Calculated properties

1. TcRb$_{2}$Cl$_{5}$F [I4mm, #107]: r2SCAN+rVV10 shifted to the HSE06 gap ordinary index n$_{o}$ at 589 nm (E ⊥ c) 1.89, n (E ∥ c, λ = 589 nm) 1.79